Simulation summary

Task: estimate the RPBE//rev-vdW-DF2 result for SiH3SiH2 adsorbed on Si-terminated tetragonal MoSi2(112) precovered with 5.6 I per nm² (1.24 nm² cell) (remark: the same calculation in rev-vdW-DF2 missed its lab check on clean surfaces; the surface itself rearranges; the layer rearranges into a higher form than its reference, and a lower one may exist; the search may have missed a lower arrangement of the layer).
Answer: ΔE_f [SiH₄(g)/H₂(g) reference] 1.17 eV and ΔE_ads relative to the clean surface (positive = weaker adsorption) 1.54 eV

Task: estimate the r2SCAN+rVV10 result for a Si dangling bond (backed by three Si) near the interface of SiO2 on Si(001) (model 3) (0.8 Å into the Si from interface 2, total charge 0, reaction: Si• + HF → Si-F + H) (remark: one path at one site in one model; the released atom ends up bonded, not free; the products have a lower arrangement; not checked against measurements).
Answer: activation energy for the reverse reaction, E_a,r 1.38 eV and energy difference between final and initial states, E_f − E_i -0.34 eV

Q: What does r2SCAN meta-GGA give for Ce-doped m-ZrO₂ (P21/c), 6.25 cat% Ce (epitaxially strained to the (001) plane of the polar phase at +3% biaxial strain, in its own lowest-energy orientation, single Zr₃₀Ce₂O₆₄ SQS) (remark: not checked against measurements)?
A: The ΔE relative to the polar Pca2_1 film is -96.5 meV per formula unit.

Task: estimate the DD-PBE0 on HSE06 geometries result for Pd on Ga's site in zinc-blende GaP [F-43m] (charge 0, spin 3/2, about Td symmetry, nucleus: Ga with 4 P at 2.36 Å, 7.7 Å from the atom with the most spin, mean of 12 alike) (remark: the ground state is unsure).
Answer: Voronoi atomic spin population ρ 0.005 electrons

Task: estimate the r2SCAN+rVV10 result for the reaction O-H* + Ta(NMe2)5 → O-Ta(NMe2)4* + HNMe2 (first ligand exchange) on hydroxylated bixbyite In2O3(111), with 3.4 bridging OH per nm² (1.78 nm² cell) (remark: this method missed its lab check on barriers; a barrierless path may exist).
Answer: activation energy from the adsorbed state 0.17 eV and transition-state energy relative to the separated reactants -1.24 eV

Task: estimate the transition-state theory on rev-vdW-DF2//r2SCAN+rVV10 result for the ligand transfer F* + AlCl3 → Cl* + AlFCl2, which hands Cl to the added Al atom (originally bonded to 5 F) on α-AlF₃(011̄2) decorated with a single added AlF₃ unit (1.92 nm^2 surface supercell) (remark: r2SCAN+rVV10 missed its lab check on barriers; a higher saddle may lie on the way; a lower path may exist; the barrier may be largely the molecule's release from another site; the products lie above the transition state).
Answer: log10 of the first-order rate constant in s⁻¹ for reaction of the adsorbed reactant at 150 °C -6.4, log10 of the first-order rate constant in s⁻¹ for reaction of the adsorbed reactant at 250 °C -2.5 and log10 of the first-order rate constant in s⁻¹ for reaction of the adsorbed reactant at 350 °C 0.1

Q: What does binary-encounter-Bethe (BEB) theory on G0W0 levels//ωB97X-D3(BJ) give for gaseous XeF2 (name: xenon difluoride) (remark: this method missed its lab check)?
A: The maximum total electron-impact ionization cross section is 6.81 Å².

Task: estimate the r2SCAN meta-GGA result for In on P's site in zinc-blende InP [F-43m] (net spin 3 μB at charge +1 and 2 μB at charge 0).
Answer: mass-weighted structural difference ΔQ = (Σ m_i ΔR_i²)^½ between charge states +1 and 0 3.00 amu^½ Å and largest single-atom relaxation between charge states +1 and 0 0.11 Å

Task: estimate the r2SCAN meta-GGA result for an In atom (bonded to 5 O; 3.88 Å from the defect) at an O vacancy holding one H (charge +1; as H on metal; the missing O was bonded to 3 In and 1 Zn; nearest metals In at 2.2 Å, In at 2.3 Å, Zn at 2.5 Å, In at 2.6 Å and Ga at 3.3 Å) in In-Ga-Zn oxide (amorphous, 4:1:1 metal atomic ratio) (remark: not checked against measurements; a learned potential made the glass; without the cell's charged background, about 0.2 eV higher per unit of positive charge; with the core hole its sign may differ).
Answer: initial-state In 1s core-level binding energy shift relative to the In average in the defect-free film 0.10 eV and In 1s binding energy shift without final-state effects, relative to the same atom in the absence of the defect 0.03 eV

Q: What does r2SCAN on r2SCAN+rVV10 geometries give for a Cl atom (bonded to Al) of intact adsorbed AlCl3 on α-quartz SiO2(10-10) with 7.6 vicinal silanols per nm² (coverage 0.76 per nm²)?
A: The Bader charge on Cl in the ground state is -0.80 e, the Bader charge of Cl with the core hole (hole charge included) is 0.04 e and the adsorbate Bader electron gain in the core-hole state (overstates charge transfer) is 0.08.

Task: estimate the HISS result for a single O vacancy near where noncrystalline Al₂O₃ meets the (112̄0) face of ZnO (2.4-Å depth into ZnO relative to interface 2, bonded to 4 Zn atoms) (remark: one site in one model; not converged with the cell's size; the same calculation in HSE06 missed its lab check).
Answer: effective correlation energy U (negative for negative-U behavior), charge state +1 -0.36 eV

Task: estimate the r2SCAN meta-GGA result for O_i defect in amorphous In-Ga-Zn oxide, cation ratio In:Ga:Zn = 1:3:6 (charge -2, as an oxide ion, with O bonded to Zn at 1.87 Å, Zn at 1.89 Å, Zn at 1.96 Å) (remark: a learned potential made the glass).
Answer: ω_max of the defect (harmonic, host fixed) 568 1/cm and net atomic charge of that O from Bader analysis -1.25 e

Q: What does PBEsol ΔSCF on r2SCAN+rVV10 geometries give for an N atom (in C2H7NSi; bonded to 2 C and Si) of the adsorbed product of the step N-SiH(NMe2)2* + H → N-SiH(NMe2)* + HNMe2 (earlier: SiH(NMe2)3 binds at N-H and loses NMe2 as HNMe2) on (0001) surface of β-Si₃N₄ with NH₂ and NH coverages of 6.0 and 6.0 nm⁻² (surface coverage 0.67 nm⁻²) (remark: not checked against measurements; the product may have lower forms)?
A: The N 1s core-level shift relative to N bonded to 2 C and Si in gas-phase SiH(NMe2)3 is -1.03 eV.

Q: What does r2SCAN+rVV10 give for a parallel bilayer of GaS sliding from AbbA BccB to AbbA CaaC stacking (under a vertical pressure of 1 GPa, sites lettered from the bottom, anions in capitals) (remark: not checked against measurements)?
A: The Frenkel-Kontorova shear soliton energy is 0.899 eV/nm, the tensile domain wall energy (Frenkel-Kontorova model) is 1.454 eV/nm and the tensile DW width (FK model) is 5.90 nm.

Task: estimate the ωB97X-D3(BJ) result for the reactant complex of the gas-phase oxygen transfer IrCp + N2O → IrOCp + N2 (triplet electronic state).
Answer: r(N–O) of the scissile bond 1.21 Å, Mayer bond order of the N–O bond broken in the reaction 1.68, Ir–O distance (bond formed in the reaction) 4.10 Å and iridium-oxygen bond order from Mayer analysis for the bond that the reaction forms 0.08

Q: What does DD-r2SCAN give for a vacancy of N in h-BN [P63/mmc] (net spin 0 μB at charge +1 and 1 μB at charge 0) (remark: other motions may carry the capture; such barriers missed their lab check, and real ones can be far lower)?
A: The electron capture barrier from Marcus theory (initial charge state +1) is 1.02 eV.

Q: What does rev-vdW-DF2 give for an ordered monolayer of the alcohol C4H10O (R-OH → RO* + H*, R = butyl, H* on a surface anion) on bare tetragonal SrTiO3(001), TiO2-ended (areal density 4.95 nm⁻², 3-molecule supercell) (remark: protons moved, so the layer isn't quite the equation's product)?
A: The number of gauche defects in the chains is 0 per cell, the average number of molecule–surface bonds is 1 per molecule and the average O–Ti bond length (molecule–surface) is 1.97 Å.

Task: estimate the RPBE on r2SCAN+rVV10 geometries result for a short-circuited metal-insulator-metal stack (metal: Mo(110), insulator: wurtzite Al₀.₆₇Sc₀.₃₃N(0001)) (8 cation planes thick, ordered alloy with zigzag chains of the rarer cation, bcc Mo strained to fit the film, abrupt single-domain model, with 1/3 N added for each outermost cation at its top interface, polarized toward the top interface) (remark: not checked against measurements).
Answer: out-of-plane electric field E_z inside the film (negative if antiparallel to P) 2.9 MV/cm

Task: estimate the r2SCAN on HSE06 geometries result for a Be-for-Ga substitution adjacent to a Mg-for-Ga substitution in α-GaN (charge -1, spin 1/2, about C1 symmetry, nucleus: Ga with 4 N at 1.94 to 1.96 Å, 3.44 Å from the atom with the most spin).
Answer: Voronoi atomic spin population ρ -0.003 electrons

Q: What does r2SCAN on HSE06 geometries give for Al on Zr's site next to Ta on Hf's site in HfZrO4 [Pc] (polar orthorhombic phase, Hf and Zr in alternate (001) planes, charge -1, spin 1/2, about C1 symmetry, nucleus: O with 1 Ta at 2.01 Å, 1 Zr at 2.14 Å and 1 Hf at 2.16 Å, 2.01 Å from the atom with the most spin)?
A: The ¹⁷O quadrupole coupling constant is 1.83 MHz and the Voronoi atomic spin population ρ is 0.026 electrons.

Q: What does LAK on r2SCAN geometries give for an O atom (bonded to 4 In; 3.80 Å from the defect) at an O vacancy (charge +2; the missing O was bonded to 2 In and 1 Ga; nearest metals In at 2.0 Å, In at 2.1 Å, Ga at 2.4 Å, In at 2.9 Å and Ga at 3.4 Å) in amorphous indium-gallium oxide (2:1 In:Ga) (remark: such values missed their lab check; a learned potential made the glass; includes a lasting rearrangement of the glass)?
A: The ¹⁷O quadrupolar coupling constant C_Q is 1.17 MHz.

Task: estimate the RPBE//rev-vdW-DF2 result for the conversion of adsorbed HCOOH to adsorbed COOH plus adsorbed hydrogen on Ir(211) covered beforehand by 1.6 hfac per nm² (1.82 nm² cell, hfac: hexafluoroacetylacetonate) (remark: the barrier may be too high, as the path starts above the reactants' lowest state; the path may rise further; any barrier to entering the layer is left out; only an estimate, as no saddle converged).
Answer: transition-state level on the energy profile, with the gas-phase reactant as zero 0.02 eV

Task: estimate the ωB97X-D3(BJ) result for the transition state for the abstraction channel leading to RuCl₃ + CH₃Cl in the gas-phase reaction of RuCl₄ with CH₃ (along the doublet reaction coordinate).
Answer: summed atomic spin populations Σρ_spin of the reactant 1 fragment 1.03

Task: estimate the r2SCAN on r2SCAN+rVV10 geometries result for a Ti atom (in Cl3Ti; bonded to 3 Cl, and to Si of the surface) of the adsorbed product of the step Si-H* + TiCl4 → Si-TiCl3* + HCl on H-terminated Si₀.₅Ge₀.₅(100)-(2×1) (one H per dimer atom) (surface coverage 0.82 nm⁻²) (remark: one random arrangement of the alloy; the product may have lower forms; less sure, as electrons probably drifted into a level that the hole pulls down).
Answer: Bader charge of Ti with the core hole (hole charge included) 1.42 e and adsorbate Bader electron gain in the core-hole state (overstates charge transfer) 0.86